Computed values

Pb3ZnS4 (space group R-3m), at 1 GPa
functional: PBEsol
lattice constant a: 3.978 Å
lattice constant c: 39.63 Å
density: 7.478 g/cm³
mean distance to the nearest neighbour: 2.793 Å
shortest distance from Pb to its first shell of neighbours: 2.898 Å
longest distance from Pb to its first shell of neighbours: 2.924 Å

Ti₆AlSiC₄ (space group P6̄m2), (0001) biaxial strain, ε_∥ = +3%, ε_⊥ = 0
functional: r²SCAN
remark: doubtful: the average over energy may be far from the value at the Fermi level itself, and can even change the other way
density of states within about 0.4 eV of the Fermi level: 0.308 states/eV per atom

HfTiO₂S₂ (space group Cmmm), at 4 gigapascals
functional: PBEsol
volume: 14.8 Å³ per atom

MnCoPtPd (space group Pmm2), -1.5% uniaxial strain along [100], other dimensions held
functional: PBE
mean distance to the nearest neighbour: 2.660 Å
shortest distance from Mn to its first shell of neighbours: 2.681 Å
longest distance from Mn to its first shell of neighbours: 2.784 Å

ordered Ta₀.₅Nb₀.₅N (space group Pmma)
functional: PBE
volume: 10.7 Å³ per atom

ordered Ga₀.₅Al₀.₅N (space group Pmc2₁)
functional: PET-OMAD-S (machine-learned potential)
volume: 10.9 Å³ per atom

InGaAlP₃ (space group Imm2)
functional: PW91
calculated band gap: 1.51 eV

NbMoS₄ (space group P6̄m2), [11̄00] axis strained uniaxially by -1%
functional: PBE+D3(BJ)
lattice constant a: 3.201 Å
lattice constant c: 11.96 Å
density: 4.928 g/cm³
mean distance to the nearest neighbour: 2.424 Å
shortest distance from S to its first shell of neighbours: 2.405 Å
longest distance from S to its first shell of neighbours: 2.449 Å